| Crystal | Case | Theory | Remark | Ground-state partial charge on Cu from Bader analysis [e] | Bader charge on Cu in the core-hole state, including the charge of the hole [e] |
|---|---|---|---|---|---|
| clean Cu(100) surface | surface Cu atom (bonded to 8 Cu, and to Si of the adsorbate; level with the adsorbate-free surface's top heavy atom; one of 2 alike) beside reacted Si2H6 (split into 2 × SiH3 (on Cu)), coverage 0.99 per nm² | r2SCAN on r2SCAN+rVV10 geometries | other products may be lower | -0.03 | 0.45 |